{"compound": "PbZnTe2", "space_group": "Pmn21", "method": "rev-vdW-DF2", "cell length a [Å]": 4.373, "b [Å]": 4.838, "lattice constant c [Å]": 12.70, "ρ_calc [g cm⁻³]": 6.525, "average nearest-neighbor distance [Å]": 2.734}